Simulation summary

crystal & space group & method & electron density-of-states effective mass [mₑ] & conduction-band effective DOS at 300 K [cm^-3] & energy of the next conduction band above the lowest one [eV] & effective mass (holes) [mₑ] & m$_{dh}$* [mₑ] & effective density of states at the valence band edge at 300 K [cm^-3] \\
\hline
orthorhombic N$_{5}$Sr$_{5}$V & Pbcm, no. 57 & r²SCAN & 0.56 & 1.1e+19 & 0.28 & 5.1 & 4.8 & 2.6e+20 \\